formula, system, theory, remark, result
a-InGaZnO4 model prepared by cooling at 270 K/ps, "In atom (bonded to 6 O at 2.11 to 2.45 Å), defect-free, melt-quenched sample 8", DFT (r2SCAN), "such values missed their lab check, which had only other elements; a learned potential made the glass", C_Q (e²qQ/h) of ¹¹⁵In -219 MHz; ηQ 0.75
a-In–Ga–Zn–O with cation ratio In:Ga:Zn = 2:1:1, "In atom (bonded to 6 O; to 5 O without the defect; 3.68 Å from the defect) at interstitial H (charge -1; as H on metal; nearest metals Ga at 1.6 Å, Zn at 2.4 Å, In at 2.7 Å, In at 3.3 Å and In at 3.3 Å)", LAK on r2SCAN geometries, "such values missed their lab check, which had only other elements; a learned potential made the glass; usually not the lowest form at this charge", C_Q (e²qQ/h) of ¹¹⁵In -251 MHz